Calculated properties

gaseous SiH3Me, name: methylsilane by G0W0@ωB97X-D3(BJ)//ωB97X-D3(BJ) (remark: not checked against measurements) → binding energy of occupied level 5 counted down from the HOMO, degenerate levels counted once 22.9 eV